compound, symmetry, case, theory, 50% thermal conductivity accumulation frequency at 100 nm grain size [cm-1], 90% thermal conductivity accumulation frequency at 100 nm grain size [cm-1]
Sr6NiRu2O12, C2/m, at 600 K, r²SCAN+U, 66, 383
SrGa4S7, "Pmn21, orthorhombic", at T = 600 K, r2SCAN meta-GGA, 32, 165
SrCuSb, "P63/mmc, hexagonal", at T = 300 K, r²SCAN+rVV10, 68, 128
LaInTeO6, "P-31c, trigonal", at T = 600 K, r2SCAN meta-GGA, 62, 245
HfSeS, "P21/m, monoclinic", at T = 600 K, r²SCAN+rVV10, 62, 116
Sr2Mn2O4Se, "Pnma, orthorhombic", at T = 600 K, r2SCAN meta-GGA, 55, 482
L12 TiPd3, -, at T = 300 K, r2SCAN meta-GGA, 109, 175
KNdSiS4, "P21, monoclinic", at T = 600 K, r²SCAN+rVV10, 36, 197
BaTiGe2O7, "C2, monoclinic", at T = 300 K, r2SCAN meta-GGA, 83, 312
SrTiGeO5, "P21/c, monoclinic", at T = 300 K, r2SCAN meta-GGA, 92, 349
CrV(PO4)2F2, P-1, at 600 K, r²SCAN+U, 98, 384
KPuO2(CO3), P63/mmc, at 300 K, r2SCAN meta-GGA, 65, 262
In2Ti2O7, C2/m, at 600 K, r2SCAN meta-GGA, 67, 357
AgZnNi2F8, "C2/m, monoclinic", at T = 600 K, r²SCAN+U, 79, 220
AgCuPO4, "P21/c, monoclinic", at T = 300 K, r2SCAN meta-GGA, 50, 234
Ba2SiTe2S2, "P21/m, monoclinic", at T = 300 K, r²SCAN+rVV10, 37, 84
CuAuSe2S2, P21/m, at 300 K, r2SCAN meta-GGA, 45, 84
Tl2Te3O7, "P-1, triclinic", at T = 300 K, r2SCAN meta-GGA, 46, 563
half-Heusler LuPtSb, "F-43m, cubic", at T = 300 K, r2SCAN meta-GGA, 69, 130
AgGaGeS4, I-4, at 300 K, r2SCAN meta-GGA, 43, 104
half-Heusler ErNiSb, -, at T = 600 K, r2SCAN meta-GGA, 79, 147
CaLa2S2F4, "I4/mmm, tetragonal", at T = 600 K, r2SCAN meta-GGA, 77, 209
18H-silicon carbide, "P3m1, trigonal", at T = 600 K, r2SCAN meta-GGA, 290, 471
SrNbF7, "P21/m, monoclinic", at T = 300 K, r2SCAN meta-GGA, 72, 473
Na3La9O3(BO3)8, "P-62m, hexagonal", at T = 600 K, r2SCAN meta-GGA, 55, 341
CuCd2(PO4)2, "P-1, triclinic", at T = 600 K, r2SCAN meta-GGA, 58, 225
Sr2FeGaO5, Cmc21, at 300 K, r²SCAN+U, 71, 228
Mg2Rh3O8, C2/m, at 300 K, r2SCAN meta-GGA, 97, 208
cubic spinel Zn2GeO4, Fd-3m, at 600 K, r2SCAN meta-GGA, 91, 216
LiZrNiGa, "F-43m, cubic", at T = 300 K, r2SCAN meta-GGA, 121, 177
Ca2PtO4, Cmmm, at 600 K, r2SCAN meta-GGA, 124, 254
Cs3P6N11, P4132, at 600 K, r2SCAN meta-GGA, 175, 751